At the r²SCAN level, an isolated Ba impurity in Fe3Ir4 (#139) shows an E_sol(Ba) of 3.71 eV, a ΔH_sol(Ba) at saturation of 4.74 eV and a relaxation volume of the Ba solute of 16.3 Å^3. According to r²SCAN, an isolated Ba impurity in Co3Ir5 (#15) has an E_sol(Ba) of 4.49 eV, a ΔH_sol(Ba) at saturation of 5.57 eV and a relaxation volume of the Ba solute of 13.9 Å^3.